GGA-PBEsol run on Hf4AlC2Sb [P-6m2], arsenic at the antimony position (As_Sb), 1 in 4 finished: electronic DOS in a window of about ±0.4 eV centered on the Fermi energy = 0.368 states/eV per atom
sX-LDA run on SnZnSeTe [P6_3mc], 2D sheet, 1 layer (remark: doubtful) finished: IP = 6.59 eV
HSE06 hybrid DFT run on Rh2ZnIn5 [P42/m], (001) surface, 3.6 Å film finished: calculated energy band gap = 0.00 eV
HSE12s run on PbFCl-type NdSF finished: maximum local spin moment = 2.856 Bohr magnetons
DFT-LDA run on Ir3Zn [P-6m2], (11-20) facet, 5.4 Å film (remark: doubtful: it includes the strain energy of another functional's geometry) finished: surface energy = 3.51 J m⁻²
r2SCAN meta-GGA run on caesium tetraiodocadmate [P2_1/m], aluminum at the cadmium position (Al_Cd), 1 in 4 finished: total magnetization of the cell = 1 Bohr magnetons, maximum local spin moment = 0.340 Bohr magnetons
r2SCAN meta-GGA run on Co4PdNi [P-6m2], (11-20) facet, 5.1 Å film (remark: doubtful) finished: spin polarization near the Fermi level = -57.79 %
M06-SX run on SrCaIn2Al2TeSe7 [P1] finished: calculated energy band gap = 2.50 eV
r2SCAN meta-GGA run on B3P2As [P3m1], (11-20) facet, 6.5 Å film finished: EA = 4.96 eV
BEEF-vdW run on In4GaP4As [I-4m2], neutral indium-site vacancy (V_In) (next to 2 As and 2 P), 30-atom cell, from the pure elements (remark: doubtful: it includes the strain energy of another functional's geometry) finished: formation energy = 2.03 eV
PBEsol+DMFT run on NbAu4 [I4/m], (101) surface, 10.5 Å film finished: maximum long-time d-shell magnetic moment in the paramagnetic phase = 0.484 Bohr magnetons, max. instantaneous d moment = 1.893 Bohr magnetons, quasiparticle mass enhancement 1/Z = 1.271
HSE06 hybrid DFT run on vanadium disilicide [I4/mmm], tin at the silicon position (Sn_Si), 1 in 18 finished: ΔE_sub = 2.13 eV
GGA-PBEsol run on Sn3Ge7Si6 [Cm], neutral Sn vacancy (site 2 of 3), 32-atom cell, from the pure elements finished: formation energy = 1.62 eV
GGA-PBEsol run on Mo3S4 [R-3], O substituting for S (4-fold site), 1 in 16 finished: ΔE_sub = -0.65 eV
DFT-LDA run on Cu2ZnSnO4 [Pmm2], indium at the copper position (In_Cu) (site 1 of 2), 1 in 8 finished: total magnetization of the cell = 0.000 Bohr magnetons, maximum local spin moment = 0.000 Bohr magnetons
TM run on Hf4S3Se4Te [Pm] finished: calculated HOMO-LUMO gap = 0.019 eV
r2SCAN meta-GGA run on LaZrNi2Ge2 [P-3m1], (11-20) facet, 6.3 Å film finished: surface energy = 1.69 J m⁻²
GGA-PBEsol run on Sc3As2Se [C2/m] finished: electronic DOS in a window of about ±0.4 eV centered on the Fermi energy = 0.309 states/eV per atom
GGA-PBEsol run on Li2PdTeO6 [R3], Sb substituting for Te, 1 in 4 finished: total magnetization of the cell = 0.999 Bohr magnetons, maximum local spin moment = 0.090 Bohr magnetons
HISS+SOC run on PbCd3S4 [Cm], (010) facet, 4.2 Å film finished: EA = 3.08 eV
GGA-PBEsol run on AgSn2Sb [R-3m] finished: θD from the mean sound velocity = 164.8 K
r2SCAN meta-GGA run on Pt2Sn [I4/mmm], (100) surface, 3.9 Å film finished: electronic DOS in a window of about ±0.2 eV centered on the Fermi energy = 0.416 states/eV per atom
GGA-PBEsol run on TaSn2 [Fddd], (100) facet, 4.2 Å film finished: surface energy = 1.52 J m⁻²
r2SCAN+D3(BJ) run on Ca3Sb2S4Te2 [R-3m], phosphorus at the sulfur position (P_S) (next to 3 Ca and 3 Sb), 1 in 16 finished: cell length a = 4.065 Å, unit-cell parameter c = 59.94 Å, average distance from the dopant site to its 6 nearest neighbors = 2.873 Å, change in cell volume per atom = -0.474 %
MVS run on Zr4Rh4In3Ga [Imm2] finished: calculated energy band gap = 0.00 eV
DFT-LDA run on LaAuInGa2 [Imm2], (100) facet, 4.3 Å film (remark: doubtful: it includes the strain energy of another functional's geometry) finished: surface energy = 1.12 J m⁻²
GGA-PBEsol run on RhAg2F8 [C2/m], (001) facet, 8.7 Å film finished: work function φ = 7.33 eV
r2SCAN meta-GGA run on Ag2HgSnS2Te2 [C2], In substituting for Hg, 1 in 4 finished: calculated HOMO-LUMO gap = 0.000 eV
GGA-PBEsol run on UCo2Ge2 [I4/mmm], nickel at the cobalt position (Ni_Co), 1 in 10 finished: ΔE_sub = -0.11 eV
HSE06 hybrid DFT run on MgCdZn2Te4 [P3m1] finished: CBM effective mass = 0.13 m₀
GGA-PBEsol run on Pt2NiCu5 [R3m], (11-20) facet, 5.3 Å film finished: surface energy = 2.09 J m⁻²
vdW-DF3-opt2 run on HgPF6Br [P1] finished: CBM effective mass = 0.45 m₀